Simulation summary

We ran PBEsol ΔSCF on r2SCAN+rVV10 geometries on a surface Mo atom (bonded to 2 O, H and 10 Mo; 1.1 Å below the adsorbate-free surface's top heavy atom; one of 2 alike) beside the adsorbed product of the step H2 → H* + H* (H2 dissociates at a bond to H) on Mo(110), with half a layer of O in threefold hollows (2×1) (coverage 0.89 per nm²) (remark: the product may have lower forms) and found that its Mo 3d5/2 binding energy (referenced to the Fermi level, calibrated to one measured line) is 228.24 eV and its binding energy offset of the molybdenum 3d5/2 photoemission peak from the substrate's own peak is 0.34 eV.